Simulation summary

According to rev-vdW-DF2, the elementary step CH3C(CH3)NH* + * → CH3C(CH3)N* + H* on Al3Ta(110) with Al termination (remark: a structure isn't fully relaxed; the program warned about an electronic state) has a d_TS(N-H), breaking bond of 1.14 angstrom, a magnitude of the imaginary frequency at the transition state in the rigid-slab approximation of 273 cm^-1, a Bader charge on the adsorbate in the transition state (net) of -0.90 e and a change in forward activation energy on including zero-point energy of -0.20 eV. According to DD-PBE0 on HSE06 geometries, carbon substituting for aluminum in w-aluminum nitride (charge 0, spin 1/2, about Cs symmetry, nucleus: Al with 4 N at 1.87 to 2.00 Å, 3.08 Å from the atom with the most spin, mean of 2 alike) (remark: the sign means little, as η is near 1) has a ²⁷Al nuclear quadrupole coupling constant (NQCC) of 5.35 MHz. At the ωB97M-V//ωB97X-D3(BJ) level, the gas-phase dissociative electron attachment e⁻ + SeH(tBu) → SeH + tBu⁻ (remark: not checked against measurements) shows a thermochemical threshold at 0 K of 2.62 eV. According to LAK on r²SCAN geometries, an O atom (bonded to 1 In and 2 Ga at 1.86 to 2.11 Å) in amorphous InGaZnO4 quenched at 3 K/ps (pristine structure from quench run 3) (remark: such values missed their lab check; a learned potential made the glass) has a ¹⁷O NMR quadrupolar coupling parameter C_Q of 4.48 MHz. At the optB86b-vdW on r²SCAN geometries level, platinum diffusing interstitially in pentatitanium trisilicide [P63/mcm, No. 193] (remark: not checked against measurements) shows a diffusion barrier along [001] of 0.44 eV, a migration barrier in all three dimensions of 2.95 eV and a solution energy at the highest saddle point, relative to bulk Pt of 0.58 eV. According to transition-state theory on ωB97M-V//r²SCAN+rVV10, the reaction Ru(acac)2(CO)2 → Ru(acac)2(CO)* + CO (Ru(acac)2(CO)2 = bis(acetylacetonato)dicarbonylruthenium) at a full inhibitor layer of bis(dimethylamino)dimethylsilane (bound by SiMe2(NMe2)2 + H* → SiC4H12N* + C2H7N; 2.1 per nm²) on amorphous SiO2 with 4.1 OH per nm² (1.45 nm² cell, gas at 10 Pa) (remark: not checked against measurements; one patch of a glass that a learned potential made; the slab has a lower form; with estimated vibrations) has a base-10 logarithm of the per-site net rate in s⁻¹ at 150 °C, assuming no competing reactions of -17.0, a base-10 logarithm of the per-site net rate in s⁻¹ at 250 °C, assuming no competing reactions of -14.5 and a base-10 logarithm of the per-site net rate in s⁻¹ at 350 °C, assuming no competing reactions of -12.8. At the r²SCAN+rVV10//rev-vdW-DF2 level, the reaction chain-C6* → 2 CCC* on Al/Sc-terminated Al3Sc(111) (chain-C6: a chain of bare carbon atoms) (remark: not checked against measurements) shows a Δ_rE for separately adsorbed species of -0.10 eV. At the r²SCAN ΔSCF level, a Zn atom (neighbours O at 2.01, 2.01, 2.09, 2.10 and 2.21 Å; nearest metal Ga at 2.88 Å; 2.74 Å from the defect) at an O vacancy (charge +2; the missing O was bonded to 2 In and 1 Zn; nearest metals In at 2.2 Å, In at 2.5 Å, Zn at 2.7 Å, Ga at 3.4 Å and Ga at 3.5 Å) in amorphous indium gallium zinc oxide with an atomic ratio of In:Ga:Zn = 1:3:2 (remark: not checked against measurements; a learned potential made the glass; includes a lasting rearrangement of the glass; without the cell's charged background, about 0.2 eV higher per unit of positive charge) shows a XPS chemical shift ΔE_b of the Zn 2p level relative to its mean in the defect-free film of 0.32 eV. According to optB88-vdW//rev-vdW-DF2, the reaction Ni(CO)4* → Ni(CO)3* + CO* on Al/Ni-terminated NiAl(110) precovered with 2.1 C2H5 per nm² (slab area 0.94 × 10⁻¹⁴ cm² per cell) (remark: the same calculation in rev-vdW-DF2 missed its lab check on clean surfaces' barriers; no saddle was found on the path; it binds differently on the clean surface) has an E_max(covered) − E_max(clean) along the proposed path, each referenced to the gas of -1.10 eV. At the DD-RSH-CAM level, ruthenium substituting for beryllium in wurtzite beryllia [P63mc, No. 186] shows a no-phonon line energy for electron trapping by the defect in charge state +1 of 6.69 eV, a structural relaxation energy after a defect of charge +1 captures an electron of 1.37 eV, an average phonon energy for electron capture in charge state +1 of 107 meV, a lower bound on the electron–phonon coupling strength (Huang–Rhys S) for electron capture at defect charge +1 of 12.9, a configuration-coordinate crossing-point barrier for electron capture by the +1 charge state of 5.15 eV and an E_em (radiative e⁻ capture, initial charge +1) of 5.32 eV. According to r²SCAN, the V_O+H complex in a-InZnO with In:Zn = 1:2 (charge +1, H coordinated by 2 Zn (1.67 Å, 1.70 Å), nearest-neighbour O of H at 2.61 Å) (remark: a learned potential made the glass; this method's wavenumbers just missed their lab check) has a highest-frequency H vibrational mode (harmonic) of 1560 cm^-1 and a H Bader charge of -0.46 e. According to LAK, the zirconium nickel antimonide ZrNiSb [Pnma, No. 62] (relaxed using the r2SCAN functional, b the shortest axis and c the longest) has a Sharvin conductance per unit area through the (001) plane of 0.281 ×10¹⁵ S/m², a Sharvin conductance per unit area through the (100) plane of 0.431 ×10¹⁵ S/m², a Sharvin conductance per unit area through the (010) plane of 0.332 ×10¹⁵ S/m², a Sharvin conductance per unit area through the (110) plane of 0.348 ×10¹⁵ S/m², a Sharvin conductance per unit area through the (101) plane of 0.386 ×10¹⁵ S/m² and a Sharvin conductance per unit area through the (011) plane of 0.323 ×10¹⁵ S/m². At the r²SCAN level, the Σ13 [001] STGB on the (320) plane in BCC Mo shows a r_max of interstitial sites (site centre to nearest nucleus) of 2.05 angstrom. According to PBEsol + SOC + Boltzmann transport, Cl/PtAl2(110) (fluorite structure, 1 adatom/cell) (periodic surface cell of 148 Å²) (remark: the same calculation in r2SCAN missed its lab check on pure metals) has a diffusivity of surface scattering, 1 - p (0 if perfectly specular) of 0.435, a surface-scattering contribution to the resistivity–thickness product per surface, thick-film limit, averaged over current directions of 6.72 μΩ cm nm, a (ρ − ρ_bulk)·d per surface of a thick film, current parallel to [1-10] of 5.68 μΩ cm nm, a (ρ − ρ_bulk)·d per surface of a thick film, current parallel to [001] of 7.77 μΩ cm nm, a diffuse scattering cross-section per defect, σ_diff of 13.7 Å² and a defect contribution to resistivity times film thickness, relative to the clean surface and normalized to 1 defect/nm² of 2.12 μΩ cm nm. According to HISS, C on O's site next to interstitial H in monoclinic HfO2 [P21/c] (on the O site with 4 Hf neighbours at a mean 2.20 Å, net spin 1 μB at charge 0 and 0 μB at charge -1, in a metastable form at charge 0) (remark: one charge is never the lowest (negative U)) has a configuration coordinate displacement ΔQ for the 0/-1 transition of 2.52 amu^½ Å and a maximum atomic displacement between charge states 0 and -1 of 0.20 angstrom. At the ωB97M-V//ωB97X-D3(BJ) level, the gas-phase dissociation Ir(EtCp)⁻ → Ir + EtCp⁻ (remark: not checked against measurements; includes a large, rough spin-orbit shift) shows a dissociation energy at 0 K of 2.30 eV.